DFT results

According to DFT (r2SCAN), ScRh on InGaP2(110) has a γ_int of 0.14 J/m2.
According to r2SCAN+rVV10, I4/mmm Ba2ZrS4(001) on Fddd Sc2Te3(001) has a W_sep of 0.52 J/m2, a minimum interfacial distance of 2.48 Å and an interfacial dipole energy of -1.71 eV.
At the a dielectric-dependent hybrid + SOC level, β-Al0.75In0.25GaO3/β-Al0.25Ga1.75O3 on β-Al0.25In0.25Ga1.5O3(−201) shows a CBO (β-Al0.25Ga1.75O3 relative to β-Al0.75In0.25GaO3) of -0.407 eV, a calculated bandgap of β-Al0.75In0.25GaO3 of 5.392 eV and a calculated bandgap of β-Al0.25Ga1.75O3 of 5.054 eV.
At the r2SCAN+rVV10 level, tetragonal GeO2 (100) on top of tetragonal ZrO2 (100) shows a W_sep of 1.27 J/m2, a minimum interfacial distance of 1.78 Å and an interfacial dipole energy of 2.21 eV.
At the r2SCAN+rVV10 level, the ZrTe2/1L PtS2 contact shows an unrelaxed interfacial cleavage energy of 0.247 J/m2, a height of the monolayer above the substrate surface of 3.47 Å, a contact work function of 5.037 eV and a change in vacuum level upon adsorption of the 2D material of 0.065 eV.
At the r2SCAN+rVV10 level, Ag2BaSnSe4 (010) on top of rhombohedral InSe (0001) shows a W_sep of 0.20 J/m2, a minimum interfacial distance of 3.50 Å and an interfacial dipole energy of 0.07 eV.
At the r2SCAN+rVV10 with HSE06 band edges level, the Te (10-10)/CaMnO3 (001) interface shows a VBO (Te relative to CaMnO3) of 2.30 eV and a CBO (Te relative to CaMnO3) of 0.80 eV.
At the r2SCAN with HSE06 band edges level, Mo3V on amorphous HfO2 (remark: a learned potential made the glass; doubtful) shows a φBp of 4.052 eV.
According to r2SCAN with HSE06 band edges, Ti3AlC2 deposited on AlAs (001) (remark: this method failed its lab check) has a φBn of 0.70 eV and a φBp of 1.29 eV.
At the DFT (r2SCAN) level, Mo2C deposited on GaAs (110) shows a γ_int of 1.77 J/m2.
According to r2SCAN+rVV10, BaNbO3 (100) on top of Ti2AlC (0001) has a W_sep of 2.73 J/m2, a minimum interfacial distance of 2.08 Å and a contact potential difference (CPD) of -2.30 eV.
At the DFT (r2SCAN) level, Ti4P3 deposited on AlN (10-10) shows a γ_int of 1.96 J/m2.